Crystal  Space group  Case  Method  Theoretical smallest direct gap [eV]
Ge5Si  P3m1  -  WC  0.292
NaAlPH  P63mc  -  optPBE-vdW  3.033
ordered Fr₃OI₀.₅Br₀.₅  P-6m2  -  HSE12  2.775
ordered In₀.₅Ga₀.₅P₀.₅As₀.₅  Pmm2  [001] axis strained uniaxially by -2.4%  MN15  2.458
Ba₄MgTe₅  I4/mmm  -  vdW-DF2  1.205
ordered Cd₀.₂₅Hg₀.₂₅Zn₀.₅Se  P3m1  -  TM  0.368
InAlBP3  Cm  +2.4% uniaxial strain along [010], other dimensions held  r²SCAN  1.057
Ba₃InO₄F  I4/mcm  -  HSE06  4.778